Computed values

Within PBEsol + Boltzmann transport, orthorhombic Pd2In in Pnma (remark: the same calculation in r2SCAN missed its lab check) is found to have an electron-phonon resistivity at 673 K along [100] of 56.5 micro-ohm cm, a ρ_ph along the b axis at 673 K of 23.6 micro-ohm cm, an electrical resistivity due to phonon scattering at 673 K, current along c of 16.5 micro-ohm cm and a phonon-limited electrical resistivity at 673 K, averaged over directions of 24.9 micro-ohm cm.